Calculated properties

According to DFT-HSE06, an O vacancy near the interface of SiO2 on the polar faces of Al0.25Ga0.75N (5.6 Å into the amorphous SiO2 from interface 1, the metal face, (0001), of Al0.25Ga0.75N against SiO2, at a site bonded to 2 Si) (remark: one site in one model; shallow levels aren't counted) has a q(E<sub>F</sub> = E<sub>VBM</sub>), Al<sub>0.25</sub>Ga<sub>0.75</sub>N of 2 e and a most stable defect charge when the Fermi energy is at the bottom of the Al<sub>0.25</sub>Ga<sub>0.75</sub>N conduction band of 0.00 e.
According to DFT-HSE06, the V_N + 2H defect close to the interface of Si<sub>3</sub>N<sub>4</sub> on the polar faces of Al<sub>0.25</sub>Ga<sub>0.75</sub>N (site in Al<sub>0.25</sub>Ga<sub>0.75</sub>N, distance to interface 1 = 1.4 Å, Al<sub>0.25</sub>Ga<sub>0.75</sub>N(0001) metal face next to Si<sub>3</sub>N<sub>4</sub>) (remark: one site in one model; shallow levels aren't counted; the passivant doesn't stay bonded at the defect; its depth differs with its charge) has a q(E<sub>F</sub> = E<sub>VBM</sub>), Al<sub>0.25</sub>Ga<sub>0.75</sub>N of 3 e and a most stable defect charge when the Fermi energy is at the bottom of the Al<sub>0.25</sub>Ga<sub>0.75</sub>N conduction band of -1 e.